hexagonal GdCl3: calculated and measured properties

Lattice constant a: lab: 7.363 Å (hexagonal); 7.36 Å (hexagonal) | calculated: DFT (PBEsol) 7.319 Å; DFT (PBE) 7.563 Å
Lattice constant c: lab: 4.11 Å (hexagonal); 4.105 Å (Y(OH)3 type, 298 K) | calculated: DFT (PBE) 4.056 Å; DFT (PBEsol) 4.045 Å
Net moment: lab: 1.75 μB (saturation moment per atom) | calculated: DFT (PBE) 0 μB/atom; revPBE 1.75 μB/atom; DFT (PBEsol) 1.75 μB/atom; DFT-LDA 1.75 μB/atom; r2SCAN meta-GGA 1.75 μB/atom; HSE06 hybrid DFT 1.75 μB/atom
Density: lab: 4.52 g/cm³; 4.412 g/cm³; 4.542 g/cm³ (hexagonal, 298 K, X-ray density) | calculated: r2SCAN meta-GGA 4.46 g/cm³; DFT (PBE) 4.357 g/cm³; DFT (PBEsol) 4.665 g/cm³; r2SCAN+rVV10 4.58 g/cm³